Compound & Symmetry & Case & Method & Remark & Result & lab value \\
\hline
InYAl$_2$N$_4$ & P-42m, tetragonal & (110) in-plane biaxial strain of +1.5%, no out-of-plane cell relaxation & PBE & - & theoretical minimum vertical band gap 1.658 eV & - \\
InBNP & P3m1, trigonal & - & PBE+D3(BJ) & - & wavenumber of the lowest-lying optical phonon at the Brillouin zone centre (negative if imaginary) 30.91 cm^-1 & - \\
IrSi$_2$ & Fm-3m, cubic & ε_[001] = +2.4%, uniaxial & optB88-vdW & without LO-TO splitting & highest phonon wavenumber at q = 0 (without LO–TO splitting) 304 cm^-1 & - \\
Sc2MgO4 & R3m & at 5 GPa & r2SCAN & - & theoretical minimum vertical band gap 3.804 eV & - \\
WCrP2Cl2 & P-6m2 & - & PBE & doubtful: it includes the strain energy of another functional's geometry & enthalpy of formation 0.06 eV/atom & - \\
27R-silicon carbide & - & ε_[1-100] = -0.8%, uniaxial & PBEsol & - & hole effective mass m$_h$* harmonically averaged over directions 0.695 mₑ; strain-induced change in total energy 0.985 meV/atom; axial stress under uniaxial loading (tensile positive) -3.758 GPa & unstrained SiC (6H, P63mc): hole mass 1 m_e (single overall value) \\
Na$_2$TaNbO$_6$ & P4/m, tetragonal & - & PBEsol & doubtful & hole effective mass m$_h$* harmonically averaged over directions 1.749 mₑ & - \\
WReSe$_3$Te & P3m1, trigonal & pressure: 6 GPa & r2SCAN+D3(BJ) & - & volume 19.9 A^3/atom & - \\
WMoSe4 & P-6m2 & - & PBE+D3(BJ) & - & volume 19.8 A^3/atom & - \\
Rb$_2$N$_2$O$_3$Se$_2$S & Pm, monoclinic & - & PBE & - & theoretical minimum vertical band gap 1.199 eV & - \\
Ti2NbVN4 & Pmmm & -2% biaxial strain in the (001) plane & PET-OMAD-S (machine-learned potential) & - & volume 9.2 A^3/atom & - \\
SnSiC$_2$ & P-6m2, hexagonal & - & rev-vdW-DF2 & without LO-TO splitting & highest phonon wavenumber at q = 0 (without LO–TO splitting) 885 cm^-1 & - \\
InGaCuO4 & R3m & - & PET-OMat-S (machine-learned potential) & - & volume 12.0 A^3/atom & - \\
MnFe$_3$ & P-6m2, hexagonal & - & AM05 & doubtful: it includes the strain energy of another functional's geometry & enthalpy of formation -0.06 eV/atom & - \\
TiNbCo4 & R-3m & - & r2SCAN & - & volume 12.1 A^3/atom & - \\
LaBiTi$_2$O$_6$ & P4/mmm, tetragonal & - & PET-OMat-S (machine-learned potential) & - & wavenumber of the lowest-lying optical phonon at the Brillouin zone centre (negative if imaginary) 44.99 cm^-1 & - \\
SrCa$_3$Hg$_2$Sn$_2$ & P-4m2, tetragonal & ε_[001] = +3%, uniaxial & PBE & - & axial stress under uniaxial loading (tensile positive) 1.792 GPa & - \\
W3ZrS4Se4 & P-6m2 & - & MACE-MPA-0 (machine-learned potential) & doubtful: it includes the strain energy of another functional's geometry & enthalpy of formation -0.73 eV/atom & - \\
Mg$_2$YCAs & P4mm, tetragonal & - & SCAN & - & density of states N(E) averaged over approximately E$_F$ ± 0.2 eV 0.066 states/eV per atom & - \\
germanium monosulfide (GeS) & R3m, rhombohedral & (0001) biaxial strain, ε = -3% & LDA & - & wavenumber of the lowest-lying optical phonon at the Brillouin zone centre (negative if imaginary) 139.8 cm^-1 & - \\
Sn4S2SeTe & Pm & - & rev-vdW-DF2 & - & average distance from the Sn site to its first coordination shell 2.727 angstrom & - \\
Pb$_2$HfSnO$_6$ & Pmm2, orthorhombic & ε_[100] = +0.8%, uniaxial & PBEsol & - & hole effective mass m$_h$* harmonically averaged over directions 0.621 mₑ; strain-induced change in total energy 0.532 meV/atom; axial stress under uniaxial loading (tensile positive) 1.761 GPa & - \\
half-Heusler HfPtGe & - & - & PBE & - & single-crystal elastic constant C44 77.51 GPa; Poisson's ratio ν$_H$ in the Hill approximation 0.321; v$_L$ (polycrystal) 4.285 km/s; polycrystalline shear wave velocity 2.199 km/s; Debye temperature from elastic constants 272.1 K & - \\
SnIn$_2$S$_2$Te$_2$ & I-4m2, tetragonal & - & PET-MAD-S 1.6 (machine-learned potential) & - & wavenumber of the lowest-lying optical phonon at the Brillouin zone centre (negative if imaginary) -139.3 cm^-1 & - \\